Formula, Space group, Functional, Result
monoclinic Pd₈SiTe₂, "C2/m, no. 12", DFT (r2SCAN), Te 5p PDOS per atom integrated over occupied states 4.0; EF-referenced center of mass of the occupied Te 5p partial DOS -5.13 eV
monoclinic MgInSn₄, "C2/m, no. 12", DFT (r2SCAN), Sn 5p PDOS per atom integrated over occupied states 2.6; EF-referenced center of mass of the occupied Sn 5p partial DOS -2.99 eV
triclinic C₂H₁₈CdN₂O₁₂S₂, "P1̄, no. 2", r²SCAN+rVV10, N 2p PDOS per atom integrated over occupied states 3.9; occupied N 2p band centre relative to the VBM -6.69 eV; H 1s PDOS per atom integrated over occupied states 0.5; occupied H 1s band centre relative to the VBM -6.16 eV; Cd 4d PDOS per atom integrated over occupied states 10; occupied Cd 4d band centre relative to the VBM -5.59 eV
hexagonal YSnO₂N, "P6₃cm, no. 185", DFT (r2SCAN), O 2p PDOS per atom integrated over occupied states 5.0; occupied O 2p band centre relative to the VBM -2.04 eV; N 2p PDOS per atom integrated over occupied states 4.3; occupied N 2p band centre relative to the VBM -1.90 eV
AgSn5Te6, C2/m, r²SCAN+rVV10, Ag 4d PDOS per atom integrated over occupied states 9.9; EF-referenced center of mass of the occupied Ag 4d partial DOS -4.12 eV; Sn 5s PDOS per atom integrated over occupied states 1.8; EF-referenced center of mass of the occupied Sn 5s partial DOS -6.29 eV; Sn 5p PDOS per atom integrated over occupied states 2.0; Te 5s PDOS per atom integrated over occupied states 1.8
(NH4)2ReBr6, Fm-3m, r²SCAN+rVV10, N 2p PDOS per atom integrated over occupied states 4.2; occupied N 2p band centre relative to the VBM -9.02 eV; H 1s PDOS per atom integrated over occupied states 0.4; occupied H 1s band centre relative to the VBM -9.02 eV; Re 5d PDOS per atom integrated over occupied states 5.1; occupied Re 5d band centre relative to the VBM -2.88 eV
monoclinic In₅Bi₂, "C2/m, no. 12", r²SCAN+rVV10, In 5s PDOS per atom integrated over occupied states 1.3; EF-referenced center of mass of the occupied In 5s partial DOS -4.85 eV; In 5p PDOS per atom integrated over occupied states 1.7; Bi 6s PDOS per atom integrated over occupied states 1.7; EF-referenced center of mass of the occupied Bi 6s partial DOS -10.70 eV; Bi 6p PDOS per atom integrated over occupied states 3.2
LiFeSi₂O₆ clinopyroxene, "P2₁/c, no. 14", r²SCAN+U, Fe 3d PDOS per atom integrated over occupied states 5.6; occupied Fe 3d band centre relative to the VBM -5.52 eV; Si 3p PDOS per atom integrated over occupied states 0.9; occupied Si 3p band centre relative to the VBM -4.64 eV; O 2p PDOS per atom integrated over occupied states 5.2; occupied O 2p band centre relative to the VBM -2.82 eV